Simulation summary

compound	case	functional	¹¹⁵In nuclear quadrupole coupling constant [MHz]	site spin magnetisation (Voronoi-cell integration) [electrons]
cubic In2O3	iron-for-indium substitution (Fe_{In}), charge +1, spin 2, on the In site with 6 O at a mean 2.19 Å, about C2 symmetry, nucleus: In with 6 O at 2.16 to 2.32 Å, 3.81 Å from the atom with the most spin, mean of 2 alike	r2SCAN on HSE06 geometries	176	0.003